DFT results

DFT-r2SCAN predicts that the Cd_In defect (5-fold site) in BaIrPdIn2 (space group No. 67) (1/12 substitution) has a density of states within about 0.4 eV of the Fermi energy of 0.506 states/eV per atom.

DFT-PBEsol gives InGaAsSb (space group No. 17) an E_form of -0.13 eV/atom.

PET-OMat-S (machine-learned potential) predicts that the Ge_Al defect (site 4 of 4) in CaMg3Al8 (space group No. 156) (1/24 substitution) has a substitution energy of 0.09 eV.

PET-MAD-S 1.6+D3(BJ) (machine-learned potential) gives MgMoO4 (space group C2/c) (remark: without LO-TO splitting) a maximum zone-center phonon frequency (no LO-TO splitting) of 913 cm⁻¹.